First-principles data

r2SCAN meta-GGA run on Ba₂SrZn₉ (space group R3̄m) finished: field gradient Vzz (Ba) = -2.41 ×10²¹ V/m², field gradient's asymmetry (Ba) = 0.00, quadrupole coupling size (Ba) = 13.7 MHz, highest NQR line (Ba) = 6.87 MHz, field gradient Vzz (Sr) = 8.61 ×10²¹ V/m², field gradient's asymmetry (Sr) = 0.00
r2SCAN meta-GGA run on YAg₂Au₄Al (space group R3̄m) finished: field gradient Vzz (Y) = 0.75 ×10²¹ V/m², field gradient's asymmetry (Y) = 0.00, field gradient Vzz (Ag) = 0.74 ×10²¹ V/m², field gradient's asymmetry (Ag) = 0.00, field gradient Vzz (Al) = -1.60 ×10²¹ V/m², field gradient's asymmetry (Al) = 0.00
r2SCAN meta-GGA run on Cs2CO3 (space group Pnma) finished: field gradient Vzz (C) = 3.05 ×10²¹ V/m², field gradient's asymmetry (C) = 0.02
r2SCAN meta-GGA run on rhombohedral BaBiO₃ (space group R3̄) finished: field gradient Vzz (Ba) = 5.87 ×10²¹ V/m², field gradient's asymmetry (Ba) = 0.00, quadrupole coupling size (Ba) = 33.5 MHz, highest NQR line (Ba) = 16.7 MHz, field gradient Vzz (O) = 10.8 ×10²¹ V/m², field gradient's asymmetry (O) = 0.05
r2SCAN meta-GGA run on V₃Fe₄ (space group R3̄) finished: field gradient Vzz (V) = -0.39 ×10²¹ V/m², field gradient's asymmetry (V) = 0.37, quadrupole coupling size (V) = 0.491 MHz, highest NQR line (V) = 0.104 MHz
r2SCAN+rVV10 run on KScUSe5 (space group Cmcm) finished: field gradient Vzz (K) = -0.73 ×10²¹ V/m², field gradient's asymmetry (K) = 0.03, quadrupole coupling size (K) = 1.06 MHz, highest NQR line (K) = 0.529 MHz, field gradient Vzz (Sc) = 1.68 ×10²¹ V/m², field gradient's asymmetry (Sc) = 0.34
r2SCAN meta-GGA run on Ba₂P₂TeO₉ (space group P1̄) finished: field gradient Vzz (Te) = -53.1 ×10²¹ V/m², field gradient's asymmetry (Te) = 0.10
r2SCAN meta-GGA run on ZrPd₂Au₂ (space group C2/m) finished: field gradient Vzz (Zr) = -1.92 ×10²¹ V/m², field gradient's asymmetry (Zr) = 0.55, quadrupole coupling size (Zr) = 8.15 MHz, highest NQR line (Zr) = 2.32 MHz